gas-phase dissociative electron attachment e⁻ + AlH2(NHtBu) → AlH2⁻ + NHtBu by CCSD(T)//ωB97X-D3(BJ) (remark: not checked against measurements) → 0 K thermochemical limit for the reaction 3.30 eV
CNH2 adsorbed on Si-terminated C49-TiSi2(021) (axes a < c < b) by rev-vdW-DF2 (remark: this method missed its lab check) → formation energy taking CH₄(g), NH₃(g) and H₂(g) as reference states 1.44 eV
reaction Mo(N(CH3)2)4* + O* → Mo(CH3NCH2)(N(CH3)2)3* + OH* on Mo(110) precovered with 4.6 O per nm², surface cell area 1.75 nm² by harmonic transition-state theory on r²SCAN+rVV10//rev-vdW-DF2 (remark: the same calculation in rev-vdW-DF2 missed its lab check on clean surfaces' barriers; may be too fast, as any rise to the separated fragments isn't counted) → log₁₀(k1/s⁻¹), forward step, per site with θ = 1 for each adsorbed reactant, T = 200 °C -0.7, log₁₀(k1/s⁻¹), forward step, per site with θ = 1 for each adsorbed reactant, T = 300 °C 1.6, log₁₀(k1/s⁻¹), forward step, per site with θ = 1 for each adsorbed reactant, T = 400 °C 3.3
gas-phase reaction Fe(OAc)3 → Fe(OAc)2 + OAc by a collision-limit estimate on ωB97M-V//PBE0-D3(BJ) (remark: not checked against measurements) → upper-bound log10 k(p→∞) at 200 °C, with k in s⁻¹ -10.9, upper-bound log10 k(p→∞) at 300 °C, with k in s⁻¹ -5.6, upper-bound log10 k(p→∞) at 400 °C, with k in s⁻¹ -1.9
gas-phase reaction InCl2(NHtBu) → InCl2(NH2) + Me2C=CH2 by transition-state theory on ωB97M-V//PBE0-D3(BJ) (remark: not checked against measurements; unsure, as CCSD(T) disagrees; spin-contaminated) → log10 k∞ (s⁻¹) at 200 °C -19.4, log10 k∞ (s⁻¹) at 300 °C -13.6, log10 k∞ (s⁻¹) at 400 °C -9.6
*SiH₃Cl → *SiH₂Cl + *H on the Co/Si-terminated CoSi(100) facet by harmonic transition-state theory on rev-vdW-DF2 (remark: this method missed its lab check on barriers; it probably has a faster way to split) → log10 of the forward rate coefficient in s⁻¹ at 200 °C 10.3, log10 of the forward rate coefficient in s⁻¹ at 300 °C 10.8, log10 of the forward rate coefficient in s⁻¹ at 400 °C 11.2, log10 of the reverse rate constant in s⁻¹ at 300 °C, per site at unit coverages 9.2, reactive sticking coefficient at 300 °C (log10) 0.0
SiF3N(CH3)2 adsorbed on Si-terminated HfSi(210) (axes b < c < a) by rev-vdW-DF2 (remark: this method missed its lab check) → ΔE_ads (negative for stable adsorption) -0.92 eV, E_f vs. CH₄(g), NH₃(g), SiH₄(g), HF(g) and H₂(g) -3.49 eV
H interstitial near the Si(111) interface with SiO₂, host a-SiO₂, depth from interface 2: 1.2 Å, bonded neighbors: 1 O at q = +1, 1 Si at q = -1 by TASK (remark: one site in one model; the same calculation in HSE06 missed its lab check) → +1/-1 CTL with respect to the VBM of Si 0.31 eV
the gas-phase dissociation Ir(CO)(CNMe) → Ir(CO) + CNMe, CNMe: methyl isocyanide by PBE0-D3(BJ)//ωB97X-D3(BJ) (remark: not checked against measurements) → bond strength (BDE, 0 K) 2.47 eV
Mo at the Σ3 (112)[1-10] symmetric tilt grain boundary in fcc Rh, one solute atom per 0.71 nm² by GGA-PBEsol (remark: the same calculation in r2SCAN missed its lab check) → minimum segregation energy over all sites, relative to a substitutional site in bulk Rh (negative if bound) 0.05 eV
amorphous In-Ga-Zn-O (In:Ga:Zn = 3:1:2), O atom (bonded to 2 In, 1 Ga and 1 Zn; 3.50 Å from the defect) at an O vacancy (charge 0; the missing O was bonded to 2 In and 1 Ga; nearest metals In at 1.7 Å, In at 1.9 Å, Ga at 2.3 Å, In at 3.3 Å and In at 3.7 Å) by r²SCAN (remark: not checked against measurements; a learned potential made the glass; it may ionize in a larger cell; with the core hole its sign may differ) → initial-state oxygen 1s core-electron binding energy minus its mean value in the film without defects 0.49 eV, ΔEB(O 1s, initial state) with respect to the same site in the defect-free cell -0.12 eV
extra Cu atom in FSG dielectric (SiOF) (7% F), total charge +1, EF halfway between the band edges, sample mean over cells with the metal at each cell's lowest-energy site by HSE06 on r²SCAN geometries (remark: not checked against measurements; the glass is a bond-switching model) → dissolution energy with respect to a free Cu atom -1.58 eV
α-AlF₃(01-12) with an added AlF₃ monomer, ligand transfer F* + SiCl(CH3)3 → Cl* + SiF(CH3)3, which hands Cl to the added Al atom (originally bonded to 5 F), 1.92 nm² surface cell by r²SCAN+rVV10 (remark: this method missed its lab check on barriers; the barrier may be largely the molecule's release from another site) → energy barrier from the adsorbed state 1.86 eV, ETS relative to the separated reactants 0.71 eV, reverse activation barrier relative to the adsorbed products 1.47 eV, Ea,overall (largest rise from any state to a later one, incl. desorption) 1.86 eV
gas-phase dissociation GaHMeCl → GaMeCl + H by PBE0-D3(BJ)//ωB97X-D3(BJ) (remark: not checked against measurements) → bond strength (BDE, 0 K) 3.17 eV
reaction AlH(hfac)* → Al(hfac)* + H* on Ru(0001), hfac: hexafluoroacetylacetonate by harmonic transition-state theory on RPBE//rev-vdW-DF2 → log10 of the forward rate coefficient in s⁻¹ at 200 °C 12.5, log10 of the forward rate coefficient in s⁻¹ at 300 °C 12.6, log10 of the forward rate coefficient in s⁻¹ at 400 °C 12.7, log10 of the reverse rate constant in s⁻¹ at 300 °C, per site at unit coverages 11.1
the gas-phase dissociative ionization e⁻ + GeH(CF3) → Ge(CF3)⁺ (rearranged) + H + 2 e⁻ by PBE0-D3(BJ)//ωB97X-D3(BJ) (remark: not checked against measurements) → 0 K thermochemical limit for the reaction 10.22 eV
short-circuited RuO₂(101)/ZnO(0001)/RuO₂(101) capacitor with a wurtzite film and O-terminated electrodes, 8 cation planes thick, rutile RuO2 strained to fit the film, abrupt single-domain model, at the interface that the polarization points away from by r²SCAN+rVV10 (remark: not checked against measurements) → out-of-plane separation Δz between the film's outermost cations and the electrode's terminating plane 2.11 angstrom, electrode rumpling (first atomic layer) 0.29 angstrom, QTAIM charge per unit area on the closer half of the electrode 1.18 e/nm², mean Bader charge q_Bader of the film's outermost O -1.13 e, Δz_max of the film's O beyond its outermost cations 1.08 angstrom
AlCl₃ on a-Si₃N₄ with 4.3 F and 4.3 NH per nm², adsorbed without dissociation, 0.86/nm² by RPA+rSE@PBEsol//r²SCAN+rVV10 (remark: not checked against measurements; one small patch, and a learned potential made the glass; counts from the monomer, though the vapour can be largely dimers; the surface is metastable, as it has a lower form) → binding energy to the surface (negative if bound) -1.67 eV
Si0.5Ge0.5(100)-(2×1), with one Cl on each dimer atom, after replacing 0.8 Cl per nm² by F, reaction Cl(surface) + HF(g) → F(surface) + HCl(g), 1.23 nm² cell by r²SCAN+rVV10 (remark: this method missed its lab check on metals; one random arrangement of the alloy) → coverage-averaged reaction energy, 0 → this coverage -0.17 eV
the reaction Al(CH3)3* → Al(CH3)2* + CH3* on Al-terminated θ-CuAl2(001) precovered with 15.7 Al per nm², 1.46 nm² cell by rev-vdW-DF2 (remark: this method missed its lab check on clean surfaces' barriers; the surface itself rearranges; an adsorbed state may be short-lived) → activation energy from the adsorbed reactant 0.02 eV
*SiCl₃I → *SiCl₃ + *I on TaSi₂(10-12) (Si-terminated) by harmonic transition-state theory on optB88-vdW//rev-vdW-DF2 (remark: the same calculation in rev-vdW-DF2 missed its lab check on barriers) → log10 of the forward rate coefficient in s⁻¹ at 200 °C 9.6, log10 of the forward rate coefficient in s⁻¹ at 300 °C 10.2, log10 of the forward rate coefficient in s⁻¹ at 400 °C 10.6, reactive sticking coefficient at 300 °C (log10) -1.7
amorphous In₂O₃, O atom (bonded to 4 In; 3.58 Å from the defect) at interstitial H (charge -1; as a hydroxyl; nearest metals In at 2.4 Å, In at 2.5 Å, In at 2.6 Å, In at 2.8 Å and In at 3.1 Å) by r²SCAN (remark: such values missed their lab check; a learned potential made the glass; the structure isn't a minimum in HSE06; metals trap two of the electrons, and in HSE06 such forms are almost never as stable as charge +1; includes a lasting rearrangement of the glass; the sign means little, as η is near 1) → C_Q(¹⁷O) -2.01 MHz, ηQ 0.96
amorphous In-Ga-Zn-O (In:Ga:Zn = 1:1:4), Zn atom (bonded to 4 O; to 5 O without the defect; 2.61 Å from the defect) at an O vacancy holding one H (charge +1; as H on metal; the missing O was bonded to 1 In, 1 Ga and 2 Zn; nearest metals Ga at 1.9 Å, Zn at 2.0 Å, In at 2.5 Å, Zn at 2.6 Å and Zn at 3.3 Å) by r²SCAN (remark: not checked against measurements; a learned potential made the glass; without the cell's charged background, about 0.2 eV higher per unit of positive charge; with the core hole its sign may differ) → initial-state zinc 1s core-electron binding energy minus its mean value in the film without defects 0.14 eV, ΔEB(Zn 1s, initial state) with respect to the same site in the defect-free cell 0.27 eV
gas-phase ion-pair formation e⁻ + GeH3(OMe) → GeH3⁻ + OCH3⁺ (rearranged) + e⁻ by CCSD(T)//ωB97X-D3(BJ) (remark: not checked against measurements) → 0 K thermochemical limit for the reaction 9.31 eV
gaseous BMe2(NH3), name: amminedimethylboron by B2GP-PLYP-D3(BJ)//ωB97X-D3(BJ) (remark: not checked against measurements) → ionization energy without geometry relaxation 5.43 eV, adiabatic ionization energy 4.51 eV
amorphous InGaZnO₄, O atom (of those within 4 Å) whose 1s level changes most at an O vacancy (charge 0) by r²SCAN with a full core hole (remark: such values missed their lab check; a learned potential made the glass; some sites may ionize in a larger cell; some sites include a lasting rearrangement of the glass) → O K-edge XAS onset energy averaged over 64 sites (at a cross section of 0.25 Mb, broadened by 1 eV, aligned to the experimental ZnO peak) 531.78 eV, O K-edge onset (σ = 0.25 Mb, 1 eV broadening, calibrated to expt. ZnO peak, min. of 64 sites) 530.65 eV, photon energy at which the O K-edge absorption cross-section rises to 0.25 Mb (highest of 64 sites, 1 eV broadening, calibrated on the experimental ZnO peak) 532.85 eV, 1σ scatter of the O K-edge XAS onset over 64 sites 0.48 eV, average O K-edge XAS onset for the 3 atoms with 2 Ga and 1 Zn nearest neighbors (σ_abs = 0.25 Mb, 1 eV broadening, calibrated against the measured peak of ZnO) 532.58 eV, average O K-edge XAS onset for the 6 atoms with 1 Ga and 2 Zn nearest neighbors (σ_abs = 0.25 Mb, 1 eV broadening, calibrated against the measured peak of ZnO) 531.91 eV
abstraction reaction ScCl₃ + H → ScCl₂ + HCl in the gas phase by ωB97X-D3(BJ) → length of the reacting Sc–Cl bond in the first reactant 2.27 angstrom, MBO(Sc–Cl) for the reacting bond in the first reactant 1.09, Hirshfeld charge q_Sc in reactant 1 0.70 e
Si(100)-2×1 saturated with coadsorbed NH₂ and H (one pair per dimer, all NH₂ on one side of the row), reaction N-H* + AlMe3 → N-AlMe2* + CH4 (first ligand exchange), 1.18 nm² supercell by RPBE//r²SCAN+rVV10 (remark: not checked against measurements) → pre-reaction adsorption energy (negative = energetically favorable) -0.30 eV, overall reaction energy ΔE (isolated reactants → isolated products) -0.81 eV, E(separated products) − E(separated reactants) at the best site found -1.48 eV, energy change on going from infinitely separated reactants to surface-bound products, before any desorb -0.68 eV, desorption energy E_des of the gaseous product -0.13 eV
α-quartz SiO2 (P3221), interstitial H next to interstitial H, charge 0, C2 symmetry, atom: the other of the defect's two H, with 1 H as neighbours by r²SCAN → largest wavenumber from the one-atom partial Hessian (rest of the lattice frozen) 3226 cm-1, single-atom vibrational frequency along the axis of intermediate stiffness with all other atoms frozen 762 cm-1, ν̃_E (softest axis, all other atoms fixed) 594 cm-1
clean RuAl(110), surface Ru atom (bonded to H, 6 Al and 4 Ru; level with the adsorbate-free surface's top heavy atom) beside reacted HCl (split into Cl (on Al and Ru) and H (on Ru)), adsorbate coverage of 1.00 per nm² by RPBE ΔSCF on r²SCAN+rVV10 geometries (remark: its lab check passed, but had no case like this; its calibration, in a metal, may not carry over; other products may be lower) → binding energy of the Ru 3d5/2 photoemission line (zero at the Fermi level, calibrated using one measured line) 278.64 eV
an isolated pair of neutral Y and Nb atoms, lowest electronic state found, classical scattering by the repulsive part of the potential, by centre-of-mass energy by scalar-relativistic PBE0 (remark: not checked against measurements) → transport cross section at 100 eV 4.75 Å², transport cross section at 300 eV 3.07 Å², transport cross section at 1000 eV 1.67 Å², transport cross section at 3000 eV 0.867 Å²
gas-phase oxidative addition Rh(EtCp) + NH3 → RhH(EtCp)(NH2) by ωB97X-D3(BJ) → ΔS‡ for the triplet channel referenced to the isolated reactants (T = 298 K, p = 1 bar) -148.7 J/(mol K), vibrational zero-point energy of the triplet transition state relative to that of the isolated reactants -5.7 kJ mol⁻¹